DFT results

InGaZnO4 in the amorphous phase, O atom (bonded to 2 In and 1 Ga; 2.58 Å from the defect) at an O vacancy holding one H (charge +1; as H on metal; the missing O was bonded to 3 In and 1 Zn; nearest metals Zn at 1.9 Å, In at 2.0 Å, In at 2.4 Å, In at 2.4 Å and Ga at 3.5 Å)
functional: HSE06 on r²SCAN geometries
remark: such values missed their lab check; a learned potential made the glass
¹⁷O C_Q: 6.63 MHz